{"formula": "tetragonal niobium monoarsenide", "sg": "I4_1md, No. 109", "case": "unsupported (001) film with a thickness of 1.18 nm, made, thickness: 8 atomic layers, termination: asymmetric (Nb on top), adsorbate: F (ordered, top side only), coverage: 8.3 atoms/nm²", "xc": "r²SCAN", "DOS at E_F per conductor atom [states/(eV atom)]": 0.446}
{"formula": "Os", "sg": "P63/mmc", "case": "free-standing 0.47 nm thick (10-10) film, 4 atomic layers, both faces Os-terminated and cut 0.79 Å above the next layer", "xc": "RPBE on rescaled r2SCAN geometries", "density of states at the Fermi level [states/(eV atom)]": 1.19}
{"formula": "hexagonal elemental ruthenium", "sg": "P6_3/mmc, No. 194", "case": "free-standing [10-10] nanowire (d = 0.47 nm), 6 atoms per period", "xc": "PBEsol on rescaled r2SCAN geometries", "density of states at the Fermi level [states/(eV atom)]": 1.51}
{"formula": "MoSi2", "sg": "I4/mmm", "case": "free-standing 0.56 nm diameter [100] nanowire, 6 atoms per repeat, as Mo2Si4", "xc": "PBEsol on rescaled r2SCAN geometries", "remark": "partly reconstructed from the ideal cut", "density of states at the Fermi level [states/(eV atom)]": 0.314}
{"formula": "cubic elemental rhodium", "sg": "Fm-3m, No. 225", "case": "free-standing [111] nanowire (d = 0.8 nm), 24 atoms per period", "xc": "r²SCAN", "remark": "magnetic here, unlike the bulk, perhaps spuriously", "density of states at the Fermi level [states/(eV atom)]": 1.13}
{"formula": "hexagonal tungsten monocarbide", "sg": "P-6m2, No. 187", "case": "randomly distributed substitutional H on C sites, concentration 12% on the carbon sublattice, 5.9 per 100 sites overall", "xc": "GGA-PBEsol", "density of states at the Fermi level [states/(eV atom)]": 0.27}
{"formula": "cubic IrAl", "sg": "Pm-3m, No. 221", "case": "randomly distributed H interstitials, 6.1 defects per 100 lattice sites", "xc": "LDA on PBEsol geometries", "remark": "a cell changed shape, which a film might not allow; not fully relaxed", "density of states at the Fermi level [states/(eV atom)]": 0.28}
{"formula": "cubic ruthenium monoaluminide", "sg": "Pm-3m, No. 221", "case": "randomly distributed substitutional W on Al sites, concentration 6% on the aluminum sublattice, 2.8 per 100 sites overall", "xc": "GGA-PBEsol", "density of states at the Fermi level [states/(eV atom)]": 0.74}
{"formula": "tetragonal copper dialuminide", "sg": "I4/mcm, No. 140", "case": "unsupported (101) film with a thickness of 0.37 nm, made, 6-atomic-layer slab, Al-terminated on both sides, unrelaxed spacing of 0.34 Å to the subsurface Cu layer", "xc": "r²SCAN", "density of states at the Fermi level [states/(eV atom)]": 0.490}
{"formula": "cubic elemental tantalum", "sg": "Im-3m, No. 229", "case": "free-standing [110] nanowire (d = 1.33 nm), 36 atoms per period", "xc": "r²SCAN", "remark": "magnetic here, unlike the bulk, perhaps spuriously; functionals differ widely on its moments", "density of states at the Fermi level [states/(eV atom)]": 0.860}
{"formula": "cubic nickel monoaluminide", "sg": "Pm-3m, No. 221", "case": "unsupported (110) film with a thickness of 2.23 nm, made, 11-atomic-layer-thick film", "xc": "PBEsol on rescaled r2SCAN geometries", "density of states at the Fermi level [states/(eV atom)]": 0.439}
{"formula": "RhAl", "sg": "Pm-3m", "case": "free-standing 0.63 nm thick (110) film, 3 atomic layers", "xc": "r²SCAN", "density of states at the Fermi level [states/(eV atom)]": 0.482}